HSE06 hybrid DFT run on MoGeC2 in P3m1, trigonal, cell parameters taken from MoSiC2 finished: calculated Eg = 0.0 eV
HSE03 run on zinc-blende SiGe in F-43m, +1.5% shear strain between [001] and [110] finished: calculated Eg = 0.9 eV [measured: Si0.5Ge0.5 (alloy, amorphous): optical gap = 1.43 eV (film, hydrogenated a-Si,Ge:H, about 50 at.% Ge, magnetron sputtered, Tauc plot)]
HSE06 hybrid DFT run on Al3P2As in Imm2, orthorhombic, +1.5% (100) biaxial strain, out-of-plane dimension fixed finished: calculated Eg = 2.1 eV
HISS run on zirconium tin telluride (ZrSn2Te6) in C2/m, monoclinic finished: calculated Eg = 0.0 eV
DFT (PBEsol) run on hafnium titanium carbide (Hf2TiC3) in I4/mmm, tetragonal, cell parameters taken from Ta2TiC3 finished: calculated Eg = 0.0 eV
HSE06 hybrid DFT run on titanium niobium molybdenum nitride (Ti2NbMoN4) in P-6m2, hexagonal finished: calculated Eg = 0.0 eV
DFT (PBEsol) run on Mg4CuGa intermetallic in I422, tetragonal, +3% (100) biaxial strain finished: calculated Eg = 0.0 eV
r2SCAN meta-GGA run on InP in P63/mmc finished: calculated Eg = 0.0 eV [measured: InP (cubic (-43m), F-43m): band gap = 1.35 eV]